Calculated properties

molybdenum nitride MoN [No. 194], neutral Mo vacancy (VMo) (site 2 of 2), 32-atom cell, N-rich by DFT-PBE (remark: doubtful) -> defect formation energy -0.84 eV
Sc₂Ge₂Te₅ [No. 164], neutral Ge self-interstitial (Geᵢ), 36-atom cell, from the pure elements by MACE-MPA-0 (machine-learned potential) (remark: doubtful: it includes the strain energy of another functional's geometry) -> defect formation energy 0.23 eV